monoclinic Sr$_3$BrCl$_5$ (space group C2/m) was studied in r2SCAN+rVV10, where its 4p-projected electron count per Br site in the occupied bands equals 5.8, its VBM-referenced center of mass of the occupied Br 4p partial DOS equals -0.64 eV, its 3p-projected electron count per Cl site in the occupied bands equals 5.8 and its VBM-referenced center of mass of the occupied Cl 3p partial DOS equals -1.23 eV.